DFT results

Calculations on Hf2NbWO8 (P1) (1 + 1 superlattice) with DFT-r2SCAN (remark: doubtful: it includes the strain energy of another functional's geometry) yield a formation enthalpy of -3.01 eV atom⁻¹.
Calculations on Ge4S2TeSe (#6) (3/3 superlattice) with rVV10 yield a formation enthalpy of -0.27 eV atom⁻¹.
With revPBE, we obtain for Pt2Ru2GeSi3 (#6) a computed band gap of 0.00 eV.
With PET-OMAD-S (machine-learned potential), we obtain for HgZnCd2S2Se2 (#160) (1/1 superlattice) a Hill-averaged shear modulus GH of 17.89 GPa, a Young's modulus (Voigt–Reuss–Hill average) of 48.64 GPa, an elastic modulus C11 of 85.19 GPa, an elastic modulus C12 of 43.53 GPa, an elastic modulus C13 of 40.70 GPa and an elastic modulus C33 of 97.93 GPa.